First-principles data

## InNZr2 (P63/mmc), B-for-N substitution (BN), 1 of 8 replaced
MS0 results
remark: doubtful: it includes the strain energy of another functional's geometry
substitution energy E_sub: 1.9 eV

## mercury telluride (C2)
r2SCANh results
calculated bandgap energy: 0.8 eV
experimental value: HgTe (F-43m): band gap = 0.0 eV (300 K)

## ZrTaV2Ge2 (P4mm), Hf substituting for Zr, 1 in 4
rev-vdW-DF2 results
remark: doubtful: it includes the strain energy of another functional's geometry
substitution energy E_sub: 0.1 eV

## Ga3Pd2RhSc3 (P-62m)
r2SCAN results
unit-cell edge length a: 7.333 Å
unit-cell edge length c: 3.277 Å
density ρ: 7.179 g cm⁻³
mean nearest-neighbour distance: 2.688 Å
minimum interatomic distance: 2.608 Å

## MgSe4SiTl2 (I-42m)
HSE06 results
calculated bandgap energy: 1.2 eV

## Pd3Ta(100) (Pmmn), 9.1 Å thick film
r2SCAN results
surface energy: 1.9 J/m2

## Pb2Se2SnTe (Cm)
PBEsol results
formation enthalpy: -0.4 eV/atom

## strontium hafnate (Cmcm), Gd-for-Sr substitution (GdSr) (4-fold site), 1 of 8 replaced
DSH results
remark: doubtful
total spin magnetic moment of the cell: 7 Bohr magnetons
maximum spin magnetic moment on a single atom: 6.993 Bohr magnetons